DFT results

compound  space group  theory  a-axis length [Å]  unit cell dimension b [Å]  lattice parameter c [Å]
Hf2Zr3TiN6  C2/m  r2SCAN meta-GGA  5.517  9.566  5.553